Simulation summary

When a bilayer of α-In2Se3 (fourfold side up) on α-In2Se3 (fourfold side down) in AbBcA BaCcB stacking (at +1% biaxial strain, sites lettered from the bottom, anions in capitals) is calculated with HSE06 on r2SCAN+rVV10 geometries (remark: not checked against measurements), the difference in mean electrostatic potential at the atomic sites (upper layer minus lower) is 11.3 mV.